DFT results

formula & symmetry & theory & remark & electron effective mass m* [m₀] \\
\hline
Ba2SnPbO6 & C2/m & r2SCAN meta-GGA & - & 0.34 \\
HgAlTeBr & P3m1, No. 156 & DFT (PBEsol) & - & 0.30 \\
Cd₆S₂TeSe₃ & Cm, No. 8 & r2SCAN meta-GGA & - & 0.11 \\
Cd2Hg2SeTe3 & Pmm2 & TASK & - & 0.06 \\
FrK₂I₂Cl & Cm, No. 8 & r2SCAN meta-GGA & - & 0.38 \\
Ba₂SrIn₂P₄ & C2/m, No. 12 & r2SCAN meta-GGA & - & 0.32 \\
In₂BiSbO₈ & Immm, No. 71 & HSE06 hybrid DFT & - & 0.19 \\
NaLiS & P42/mmc & TPSS & - & 0.33 \\
La₂TlO₄F & C2/m, No. 12 & DFT (PBEsol) & - & 0.33 \\
LiTaPtHg & F-43m & rSCAN & - & 1.62 \\
HfSn2PtS8 & C2/m & DFT-LDA & - & 0.38 \\
PbHgSSe & P3m1 & mBJ & doubtful & 0.24 \\
Na2GeN2 & I4/mmm & GAM & - & 0.31 \\
ZnCdAl2Br8 & P1 & HSE06+D3(BJ) & - & 0.56 \\
Mg2Zn5Se7 & R3m & DFT (PBEsol) & - & 0.12 \\
Ba₂AgAuO₄ & C2/m, No. 12 & DFT (PBEsol) & - & 0.62 \\